First-principles data

SevenNet-l3i5 (machine-learned potential) gives ordered Sc3Bi2Se0.5S0.5 in C2/m, No. 12 a bulk modulus of 66 GPa. DFT (PBEsol) predicts that A15 IrNb3 has a bulk modulus of 239 GPa.